At the DFT-PBEsol level, Cu4YLi [F-43m] shows a formation energy per atom of -0.19 eV per atom. At the DFT (LDA) level, ZnMgSe2 [R3m] shows a formation energy per atom of -0.93 eV per atom.